* Cl/Si(100)-(2×1) at one Cl per dimer atom, reaction PH2(tBu) → PH(tBu)* + H* (opening one of the surface's Si-Si bonds; PH2(tBu) = (tert-butyl)phosphine), surface cell area 1.18 nm², p = 10 Pa: transition-state theory on rev-vdW-DF2//r2SCAN+rVV10 (remark: this method missed its lab check on sticking probabilities; the product can fall back, so it assumes a further step that takes 1 s; with estimated vibrations) log10(r_net / s⁻¹) per site at 150 °C, competing reactions neglected -19.8, log10(r_net / s⁻¹) per site at 250 °C, competing reactions neglected -18.8, log10(r_net / s⁻¹) per site at 350 °C, competing reactions neglected -18.1, log10(r_net / s⁻¹) per site at 450 °C, competing reactions neglected -17.6
* gas-phase dissociation GeH3(SiMe3) → GeH2(SiMe3) + H: CCSD(T)//ωB97X-D3(BJ) (remark: not checked against measurements) BDE at 0 K 3.46 eV
* adsorbed titanium cluster of 3 atoms on clean ZrN(100), lowest-energy structure found, unreacted with the surface: PBEsol (remark: the same calculation in r2SCAN+rVV10 missed its lab check) cluster binding energy per atom vs. separated adatoms on the surface (positive = bound) 0.78 eV, energy required to detach a single atom from the cluster onto the bare surface as an isolated adatom 1.07 eV, energy per atom relative to the bulk metal 1.19 eV, E_b/n relative to isolated gas-phase atoms (positive = bound) 4.63 eV
* 3C-SiC (space group F-43m), S atom occupying a C lattice site (S(C)), global-minimum configuration found for each charge state: DD-r2SCAN (remark: not checked against measurements) elastic dipole P at charge +2, Fermi level at the valence band maximum, with P_ij = P δ_ij (positive for expansion of the host) 13.9 eV
* amorphous SiO2 with a methylated surface, used as a model of SiOCH, having 2.8 Si-CH3 and 1.4 OH per square nanometer, reaction O-H* + SiMe2(tBu)(NMe2) → O-SiMe2(tBu)* + HNMe2 (SiMe2(tBu)(NMe2) = (tert-butyl)(dimethylamino)dimethylsilane), surface cell area 1.45 nm², p = 10 Pa: transition-state theory on ωB97M-V//r2SCAN+rVV10 (remark: r2SCAN+rVV10 missed its lab check on sticking probabilities; one patch of a glass that a learned potential made; the slab may have a lower form) log10(r_net / s⁻¹) per site at 150 °C, competing reactions neglected -1.2, log10(r_net / s⁻¹) per site at 250 °C, competing reactions neglected -1.7, log10(r_net / s⁻¹) per site at 350 °C, competing reactions neglected -2.0, log10(r_net / s⁻¹) per site at 450 °C, competing reactions neglected -2.2
* Ru adatom on pseudomorphic 2 ML Zn/Cu(111): transition-state theory on PBEsol with r2SCAN+rVV10's prefactor (remark: not checked against measurements; the adatom is metastable, as it's lower once it enters or rearranges the surface; functionals disagree on its spin; the added element's arrangement is assumed) rate constant k_hop(25 °C) per path, easiest direction 0.018 s⁻¹, rate constant k_hop(100 °C) per path, easiest direction 14 s⁻¹, rate constant k_hop(250 °C) per path, easiest direction 28000 s⁻¹, rate constant k_hop(400 °C) per path, easiest direction 1.9e+06 s⁻¹
* Ti(NMe2)4 adsorbed on bare anatase TiO2(101), coverage 0.52 per nm², reacted: split into TiC6H18N3 (on O and Ti) and C2H6N (on Ti), 1 Ti-N bond opened: rev-vdW-DF2//r2SCAN+rVV10 (remark: not checked against measurements; other products may be lower) reactive adsorption energy from the gas (negative if exothermic) -1.93 eV
* wurtzite ZnO (space group P63mc), vacancy of Zn, charge -2, atom: O with 3 Zn at 1.88 to 1.89 Å, 2.2 Å from the defect: r2SCAN ΔSCF (remark: such values missed their lab check) O 1s binding energy shift with respect to the pristine bulk -1.84 eV, initial-state contribution to the O 1s core-level shift relative to the perfect crystal -1.90 eV, final-state term of the O 1s CLS (referenced to the defect-free bulk) 0.06 eV
* β-Si3N4(0001) surface with OH and NH densities of 6.0 and 6.0 nm⁻², respectively, reaction Ru(PhEt)(Et-chd) → RuC8H12(H)* + C8H10* (addition of the surface's N-H to its Et-chd ligand and its Ru, with what it took from the surface in brackets, in which further bonds part too; Ru(PhEt)(Et-chd) = (1-ethyl-1,4-cyclohexadiene)(ethylbenzene)ruthenium), slab cell with a surface area of 1.50 nm²: r2SCAN+rVV10 (remark: other bonds change too; the path runs on past a lower product; the slab has a lower form) newly formed H-C bond length in the product 1.09 Å, newly formed Ru-N bond length in the product 2.43 Å
* anatase TiO2 with 1 Ti replaced by Si in a supercell of 16 formula units, sp. gr. P-4m2, zero applied stress: PBEsol (remark: not checked against measurements) computed E_gap 1.97 eV
* O-covered Mo(110) (0.9 O atoms per nm² on the terrace), etch step *MoO2 + *O → MoO3(g) (the Mo is an adatom, and takes O from the terrace), A = 1.12 nm² per surface cell: transition-state theory on RPBE//r2SCAN+rVV10 (remark: not checked against measurements; its electronic state is in doubt; the products lie above the transition state) log10(k/s⁻¹) for barrier crossing at 25 °C -3.8, log10(k/s⁻¹) for barrier crossing at 250 °C 3.5, log10(k/s⁻¹) for barrier crossing at 600 °C 7.5
* β-ZrF4 (100) surface, reaction Zr(THF)* + 4 F* → Zr vacancy + ZrF4(THF)(g) at a top Zr atom (originally bonded to 6 F), A = 1.54 nm² per surface cell: rev-vdW-DF2//r2SCAN+rVV10 (remark: not checked against measurements) energy required for desorption of the etch product 3.05 eV
* wurtzite ZnO with Cd on 25% of the cation sites, (0001) film at -2% biaxial strain, one quasi-random Zn36Cd12O48 cell: r2SCAN+rVV10 (remark: this method missed its lab check) basal-plane high-frequency permittivity ε_∞,11, 3 ∥ c 5.06, ion-clamped dielectric constant parallel to c 5.20
* gas-phase ion-pair formation e⁻ + HMe-amd → CH3NHC(CH3)NCH2⁺ + H⁻ + e⁻, parent molecule: N,N'-dimethylacetamidine: ωB97M-V//ωB97X-D3(BJ) (remark: not checked against measurements) reaction threshold energy from thermochemistry at 0 K 8.51 eV
* the gas-phase dissociative electron attachment e⁻ + SiMe2(OEt)2 → SiMe(OEt)2⁻ + CH3: PBE0-D3(BJ)//ωB97X-D3(BJ) (remark: not checked against measurements) reaction threshold energy from thermochemistry at 0 K 2.87 eV
* monoclinic ZrO2(010) sandwiched between TiN(001) electrodes with an excess of 5.5 O atoms/nm², O atom (bonded to 3 Ti at 1.88 to 2.05 Å; bonded to the added Ti; 1.8 Å into the monoclinic ZrO2(010) from the electrode's outer plane) at Ti on Zr's site (3.0 Å into the monoclinic ZrO2(010) from the electrode's outer plane) in a stack: LAK ΔSCF on r2SCAN geometries (remark: atoms' shifts narrowly missed their lab check; one small model of the interface; the oxide's binding energies are probably too high) Fermi-level-referenced O 1s binding energy (calibrated with one measured line) 529.89 eV
* am-In2O3, In atom (neighbours O at 2.08, 2.11, 2.14, 2.16 and 2.24 Å; nearest metal In at 3.27 Å; 2.74 Å from the defect) at interstitial H (charge +1; as a hydroxyl; nearest metals In at 2.7 Å, In at 2.7 Å, In at 2.7 Å, In at 2.8 Å and In at 2.9 Å): r2SCAN (remark: not checked against measurements; a learned potential made the glass; without the cell's charged background, about 0.2 eV higher per unit of positive charge; with the core hole its sign may differ) initial-state In 1s core-level binding energy shift relative to the In average in the defect-free film 0.34 eV, ΔE_B(In 1s, initial state) with respect to the same site in the defect-free cell 0.38 eV
* ScPt2Si (space group Cmcm), r²SCAN geometry, a < c < b setting: HSE06 (ρ₀λ)_a, constant mean free path 12.5 ×10⁻¹⁶ Ω m², ρ₀λ product along b (constant mean free path approximation) 37.3 ×10⁻¹⁶ Ω m², (ρ₀λ)_c, constant mean free path 40.3 ×10⁻¹⁶ Ω m², ρ×λ figure of merit (constant mean free path, from the isotropic average of the conductivity tensor) 22.8 ×10⁻¹⁶ Ω m²
* gaseous GaH2(NHMe), name: dihydrido(methylamido)gallium: B2GP-PLYP-D3(BJ)//ωB97X-D3(BJ) ionisation energy (vertical) 8.90 eV
* gaseous B2Br4, name: diboron tetrabromide: ωB97M-V//ωB97X-D3(BJ) B 2p character of the excess-electron orbital in the relaxed anion 50 %, Br 4p character of the excess-electron orbital in the relaxed anion 30 %, portion of the geometry-optimised anion's extra-electron orbital falling outside the shells occupied in the free atoms 19 %, rms radius of the anion orbital holding the extra electron after geometry relaxation 2.0 Å
* anion dissociation (RuClBr⁻ → RuBr⁻ + Cl, gas phase): ωB97M-V//ωB97X-D3(BJ) (remark: not checked against measurements) reaction energy for dissociation at 0 K 5.27 eV
* HfO2 (polar orthorhombic Pca2₁) doped with Y on 6.25% of the cation sublattice and charge-balanced by vacancies on 1.56% of O sites, Hf30Y2O63 SQS (one configuration), (001) film, in-plane strain -1% biaxial, single domain, long axis labelled 1, polarization axis labelled 3 with its sense taken from the fluorite parent: LDA (remark: not checked against measurements) elastic stiffness constant C11 436 GPa, elastic stiffness constant C22 405 GPa, elastic stiffness constant C33 410 GPa, elastic stiffness constant C23 146 GPa, elastic stiffness constant C13 147 GPa, elastic stiffness constant C12 190 GPa
* a 5-layer stack of BN in Ab Bc Ab Bc Cb stacking, sites lettered from the bottom, anions in capitals: HSE06 on r2SCAN+rVV10 geometries (remark: not checked against measurements) conduction band edge at M with respect to the vacuum level above the slab -0.964 eV, layer-resolved CBM weight (layer 1, numbered bottom to top) 0.00 %, layer-resolved CBM weight (layer 2, numbered bottom to top) 8 %, layer-resolved CBM weight (layer 3, numbered bottom to top) 23 %, layer-resolved CBM weight (layer 4, numbered bottom to top) 42 %, layer-resolved CBM weight (layer 5, numbered bottom to top) 26 %
* gas-phase reaction GaH3(PH3) → GaH3 + PH3: ωB97M(2)//PBE0-D3(BJ) (remark: this method missed its lab check) ΔH_diss(298 K) of the bond 48.4 kJ mol⁻¹
* a-InGaZnO4 at a low density of 5.24 g/cm³, Ga atom (bonded to 4 O at 1.82 to 1.89 Å), quenched sample no. 1, free of defects: r2SCAN (remark: such values missed their lab check; a learned potential made the glass) ⁷¹Ga quadrupolar coupling constant C_Q 16.3 MHz, electric-field-gradient (EFG) asymmetry η 0.83
* reaction Co(cyclo[CCHCHCHCH])(Cp)* → Co(Cp)* + cyclo[CCHCHCHCH]* on Al/Co-terminated CoAl(110): rev-vdW-DF2 (remark: this method puts whole depositions too far uphill) energy of reaction with all species adsorbed separately 0.49 eV
* the second transition state in the aqueous cleavage of the Si-N bond of SiH(OH)2-NHSiH3 (a cluster model of silicon nitride) by OH⁻, 3 further explicit waters, etchant at 1 mol/L, associative path; at this point: H transfer: B3LYP-D4/C-PCM Si–N(leaving group) distance 1.926 Å, imaginary frequency (absolute value) 1072 cm⁻¹
* Si28B24N54C8H10 model of amorphous SiBCN with 8 at.% hydrogen, reaction B-C + H2 → B-H + H-C of one molecule with one B-C bond, at one 1.42 Å bond picked for a low product, with the attacked B bonded to 1 N and 1 C, and the leaving C to 1 B and 2 Si at angles of 117° and 125° to the bond, at the transition state: r2SCAN+rVV10 (remark: the glass is a bond-switching model; other bonds change too; the attacked bond doesn't fully break) imag. freq. (rest of host fixed) 1242 cm⁻¹, leaving-group distance d(B–C_lg) at the attacked B 1.49 Å, B–H attack distance (target atom to the attacking atom of the molecule) 1.35 Å, attacking hydrogen–transferred hydrogen separation 1.06 Å, leaving C–transferred H separation 1.57 Å
* V_O in the m-HfO2(010)/Mo(110) stack (two Mo(110) electrodes, O excess of 5.6 nm⁻²), 9.9 angstrom from the electrode's outer atomic plane at interface no. 2, inside monoclinic HfO2, bonding partners 3 Hf, 9.4×10¹³ per square centimetre: r2SCAN (remark: one site in one model; not checked against measurements) ΔE_f at the gate-electrode Fermi level, O2 molecules as reference 6.86 eV, energy change on transferring O from this site to an interstitial site within the gate metal (negative if favorable) 6.01 eV, reaction energy for moving this site's oxygen atom to the nearer interface (negative = exothermic) 2.87 eV
* fcc-Rh(100) with post-deposition-annealed O, 14.7 atoms/nm² placed at random, 2-sample average, 116 Å² lateral cell: r2SCAN average Rh–O bond length between deposited atoms and the substrate 1.96 Å
* clean (0001) surface of ruthenium, bis(ethylcyclopentadienyl)ruthenium adsorbed on a full inhibitor layer of acetylacetone (enol) (bound by Hacac → C5H7O2* + ½ H2; 2.5 per nm²), slab cell with a surface area of 1.57 nm²: optB88-vdW//r2SCAN+rVV10 (remark: not checked against measurements) adsorption energy of the intact molecule, negative when bound -1.17 eV
* amorphous HfO2 with 6.7 OH/nm², (cyclopentadienyl)tris(dimethylamido)hafnium adsorbed on a full inhibitor layer of aniline (bound by aniline + OH* → C6H6N* + H2O; 4.2 per nm²), less one molecule per cell,, slab cell with a surface area of 1.19 nm²: rev-vdW-DF2//r2SCAN+rVV10 (remark: not checked against measurements; one patch of a glass that a learned potential made) adsorption energy of the intact molecule, negative when bound -0.72 eV